DFT results

Rh5Zn4Si (1 1 0) (space group P4/mmm, No. 123) (6.2 Å thick film) was studied in rev-vdW-DF2, where its density of electronic states g(E) within roughly 0.2 eV on either side of the Fermi level equals 0.828 states/eV per atom.
Within AM05, Fe2CrCSn (space group P4/mmm, No. 123) (remark: doubtful: it includes the strain energy of another functional's geometry) is found to have an E_form of -0.04 eV per atom.
Within LDA, SrFeRhAs2 (1 0 0) (space group I-4m2, No. 119) (7.9 Å thick film) (remark: doubtful) is found to have a work function φ of 3.81 eV.
B5PAs2Sb2 (space group Imm2) was studied in MS-PBEl, where its electron effective mass m* equals 0.38 m_e.
Na3LiB4C4 (space group P-6m2, No. 187) was studied in r²SCAN, where its G_Hill equals 115.5 GPa, its Young's modulus (Voigt–Reuss–Hill average) equals 274.4 GPa, its elastic constant C11 equals 535.7 GPa, its elastic constant C12 equals 74.02 GPa, its elastic constant C13 equals 1.97 GPa and its elastic constant C33 equals 226.9 GPa.
Within PBEsol+SOC, a (0001) surface slab of CoNi2 (roughly 12 Å in thickness, corresponding to a {111} face of the cubic parent) is found to have a theoretical bandgap energy of 0.00 eV.
B4PAsSb2 (space group R3m, No. 160) was studied in vdW-DF2 (remark: doubtful: it includes the strain energy of another functional's geometry), where its E_form equals 0.30 eV per atom.
Within r²SCAN+rVV10, a freestanding sheet of InGaSeTe (space group P63mc, No. 186) (thickness 1 layer) (remark: doubtful) is found to have an IP of 6.13 eV.
Within HSE06, GeSi3C3Sn (space group C2, No. 5) is found to have a lattice parameter a of 10.62 Å, a b-axis length of 4.783 Å and a c of 9.560 Å.
Within optB88-vdW, Bi replacing Se (Bi_{Se}) (site 2 of 5) in Hf4S3Se5 (space group Pm, No. 6) (on 1 of 10 sublattice sites) (remark: doubtful) is found to have a net μ_spin per cell of 0.095 μB and a maximum local spin moment of 0.043 μB.
Within r²SCAN, a neutral Te-on-Ag antisite in Cs5AgO2Te (space group P4/mmm) (36-atom cell) is found to have a net μ_spin per cell of 1 μB and a maximum local spin moment of 0.251 μB.
A neutral Cu interstitial defect (Cu_{i}) in MnS2O6F2 (space group P-3, No. 147) (33-atom host supercell, chemical potentials taken from the elemental phases) was studied in LDA (remark: doubtful: it includes the strain energy of another functional's geometry), where its formation energy E_f equals 2.36 eV.
A substitutional Bi impurity at the Al site (site 1 of 7) in Al4Mo (space group Cm, no. 8) (Bi doping level: 4.17%) was studied in r²SCAN+SOC, where its density of electronic states g(E) within roughly 0.4 eV on either side of the Fermi level equals 0.195 states/eV per atom.
Within HSE06+D3, a freestanding sheet of WMo3Se4Te4 (space group Cm, No. 8) (thickness 1 layer) is found to have a theoretical min. direct gap of 1.862 eV.
Within PBEsol, Ta3Mo4Cr (1 1 0) (space group P4/mmm, No. 123) (8.9 Å thick film) is found to have a density of electronic states g(E) within roughly 0.2 eV on either side of the Fermi level of 0.823 states/eV per atom.
Within HSE06, CuSn4 (1 0 0) (space group P4/nbm, No. 125) (12.6 Å thick film) (remark: doubtful: it includes the strain energy of another functional's geometry) is found to have a surface energy γ of 0.58 J/m².